* ordered Ga0.5Al0.5N (P3m1, No. 156), P3m1 ordered phase, 17% dissimilar pairs: PBE+D4 (remark: doubtful: it includes the strain energy of another functional's geometry) E − E(P3m1 order, 33% unlike pairs) -1.642 meV per atom
* Ga2AlN3 (P63mc, No. 186): DFT (LDA) E − E(P3m1 order, 33% unlike pairs) 0.037 meV per atom
* YLuO3 (P3m1, No. 156), P3m1 ordered phase, 50% dissimilar pairs: MACE-MPA-0 (machine-learned potential) E − E(P3m1 order, 33% unlike pairs) -2.173 meV per atom
* CuPt-ordered GaP0.5As0.5: PBE+D3(BJ) (remark: doubtful: it includes the strain energy of another functional's geometry) E − E(P3m1 order, 33% unlike pairs) 0.057 meV per atom
* ordered Hg0.5Zn0.5Te (P3m1, No. 156), P3m1 ordered phase, 17% dissimilar pairs: PBE+D3 (remark: doubtful: it includes the strain energy of another functional's geometry) E − E(P3m1 order, 33% unlike pairs) -0.471 meV per atom
* ordered Mg0.5Zn0.5O (P3m1, No. 156), P3m1 ordered phase, 17% dissimilar pairs: SCAN (remark: doubtful: it includes the strain energy of another functional's geometry) E − E(P3m1 order, 33% unlike pairs) 2.098 meV per atom
* ordered Sn0.25Si0.25Ge0.5 (P3m1, No. 156), P3m1 ordered phase, 17% dissimilar pairs: DFT (LDA) (remark: doubtful: it includes the strain energy of another functional's geometry) E − E(P3m1 order, 33% unlike pairs) 0.134 meV per atom
* MgZn2O3 (P3m1, No. 156), P3m1 ordered phase, 17% dissimilar pairs: DFT-r2SCAN (remark: doubtful: it includes the strain energy of another functional's geometry) E − E(P3m1 order, 33% unlike pairs) 1.864 meV per atom
* CoZnO2 (P3m1, No. 156), P3m1 ordered phase, 50% dissimilar pairs: SCAN (remark: doubtful: it includes the strain energy of another functional's geometry) E − E(P3m1 order, 33% unlike pairs) -0.497 meV per atom
* ordered Ga0.5Al0.5As (P3m1, No. 156), P3m1 ordered phase, 17% dissimilar pairs: DFT-PBE E − E(P3m1 order, 33% unlike pairs) -0.825 meV per atom
* In2GaAs3 (P63mc, No. 186): PET-OMat-S (machine-learned potential) E − E(P3m1 order, 33% unlike pairs) 0.171 meV per atom
* ordered CdS0.5Se0.5 (P3m1, No. 156), P3m1 ordered phase, 17% dissimilar pairs: DFT-r2SCAN (remark: doubtful: it includes the strain energy of another functional's geometry) E − E(P3m1 order, 33% unlike pairs) -0.465 meV per atom